Calculated properties

| compound | symmetry | theory | result |
|---|---|---|---|
| orthorhombic GdIrGe | #62 | r2SCAN meta-GGA | mean atoms-in-molecules (AIM) basin volume for Gd 16.6 Å^3; mean atoms-in-molecules (AIM) basin volume for Ir 23.5 Å^3; mean atoms-in-molecules (AIM) basin volume for Ge 17.0 Å^3 |
| tetragonal Hf$_{2}$Ni$_{3}$Ag | #99 | r2SCAN meta-GGA | mean ε2 over 800–2500 nm (interband only, no Drude term) 19 |